First-principles data

formula  symmetry  method  average volume per atom [Å^3/atom]
tetragonal CeNiSi  #109  r2SCAN meta-GGA  18.9
rhombohedral Sc₄Ir₂Si  #166  r2SCAN meta-GGA  18.8
triclinic Mn₂(CO₃)₃  #1  r²SCAN+U  12.9
PdNb3S6  R-3  r2SCAN meta-GGA  18.5